Calculated properties

crystal; symmetry; case; method; remark; result
BaMgAu₂Ga(100); I-4m2, #119; 4.4 Å slab; GGA-PBEsol; doubtful; density of states within about 0.2 eV of the Fermi level 0.497 states/eV per atom
KBr₃(001); P-1, #2; 7.0 Å slab; GGA-PBEsol; -; surface energy 0.09 J/m²